SiH(SiH₃)₂-H + HOCl reaction (aqueous Si-H oxidation, cluster model of Si), +3 explicit H2O, 1 M etchant, 1-step oxidation by ωB97M-V/SMD//B3LYP-D4 (remark: this method missed its lab check; B3LYP-D4 and ωB97M-V disagree, so the saddle may be misplaced) -> maximum Gibbs energy rise from the reactants or any minimum to a later transition state at 25 °C 149.8 kJ mol⁻¹, log10 of the reaction rate per bond in 1/s from the Eyring equation at 25 °C with 1 M etchant -13.5, Eyring log(k2/M⁻¹ s⁻¹) per bond at 25 °C and infinite dilution -13.5
acid hydrolysis of the Al–N bond in the AlN cluster model Al(OH)₂(H₂O)-NHAl(OH)₂(H₂O) by aqueous H₃O⁺, explicit solvation by 3 extra waters, 1 molar etchant, hydrolytic mechanism by PBE0-D3(BJ)/SMD//B3LYP-D4 (remark: this method missed its lab check; the metal has fewer neighbors than in many solids, so may react far more easily than its film; the metal may hold too few waters; ωB97M-V's barriers on metals are below measured ones; forms with a further bridge, which can be much lower, were left out) -> maximum Gibbs energy rise from the reactants or any minimum to a later transition state at 25 °C 57.2 kJ mol⁻¹, log10 of the reaction rate per bond in 1/s from the Eyring equation at 25 °C with 1 M etchant 2.8
splitting of Zr(OH)₃-OZr(OH)₃ (model cluster for ZrO₂) at its Zr–O bond by the HF₂⁻ anion together with the NH₄⁺ cation in aqueous medium, 3 extra explicit H2O, [preassociated etchant] = 1 M, via initial coordination of the entering group to the metal by ωB97M-V/C-PCM//B3LYP-D4 (remark: this method missed its lab check; rough, as its top isn't a saddle; the metal has fewer neighbors than in many solids, so may react far more easily than its film; the metal may hold too few waters; ωB97M-V's barriers on metals are below measured ones; forms with a further bridge, which can be much lower, were left out) -> maximum Gibbs energy rise from the reactants or any minimum to a later transition state at 25 °C 71.1 kJ mol⁻¹, lg(k/s⁻¹) per bond from Eyring theory at 25 °C and c(preassociated etchant) = 1 mol/L 0.3
aqueous cleavage of the Si-Ge bond of Si(OSiH3)2(GeH3)-GeH3 (a cluster model of SiGe under its native oxide) by water, direct reaction in pure water with 3 more waters included explicitly, no intermediate adduct by ωB97M-V/SMD//B3LYP-D4 (remark: this method missed its lab check; ωB97M-V's barriers for Ge and SiGe are far above those from measured etch rates) -> maximum Gibbs energy rise from the reactants or any minimum to a later transition state at 25 °C 71.8 kJ mol⁻¹, decadic logarithm of the Eyring–Polanyi rate per bond in s⁻¹ at 25 °C in neat water 0.2
the aqueous cleavage of the Si-N bond of Si(NH2)3-NH2 (a cluster model of silicon nitride) by two HF, 3 further explicit waters, etchant at 1 mol/L, its parts already together, an alternative to the lowest path found, associative path by PBE0-D3(BJ)/SMD//B3LYP-D4 (remark: this method missed its lab check; ωB97M-V's Si-N barriers are far below those from measured etch rates) -> maximum Gibbs energy rise from the reactants or any minimum to a later transition state at 25 °C 42.2 kJ mol⁻¹
aqueous Si-N bond scission in Si(NH₂)(OH)₂-NH₂ (a cluster representing silicon nitride) by HF in the presence of H₃O⁺, 3 more waters included explicitly, 1 mol dm⁻³ etchant with its components already associated, proceeds associatively, not by the lowest path found by ωB97M-V/C-PCM//B3LYP-D4 (remark: this method missed its lab check; ωB97M-V's Si-N barriers are far below those from measured etch rates) -> maximum Gibbs energy rise from the reactants or any minimum to a later transition state at 25 °C 47.2 kJ mol⁻¹
aqueous cleavage of the Si-O bond of Si(OH)3-OCH3 (a cluster model of deposited SiO2) by water, extra explicit H2O: 3, medium: pure water, mechanism: associative by DLPNO-CCSD(T)/CBS//B3LYP-D4 plus ωB97M-V/SMD solvation (remark: this method missed its lab check) -> maximum Gibbs energy rise from the reactants or any minimum to a later transition state at 25 °C 96.4 kJ mol⁻¹, decadic logarithm of the Eyring–Polanyi rate per bond in s⁻¹ at 25 °C in neat water -4.1
the aqueous cleavage of the In-Sb bond of InCl2(H2O)-SbH2 (a cluster model of InSb) by HF, 3 further explicit waters, etchant at 1 mol/L, a path on which the metal first binds the new group by ωB97M-V/C-PCM//B3LYP-D4 (remark: this method missed its lab check; the metal has fewer neighbors than in many solids, so may react far more easily than its film; the metal may hold too few waters; ωB97M-V's barriers on metals are below measured ones) -> maximum Gibbs energy rise from the reactants or any minimum to a later transition state at 25 °C 121.9 kJ mol⁻¹, log10 of the reaction rate per bond in 1/s from the Eyring equation at 25 °C with 1 M etchant -8.6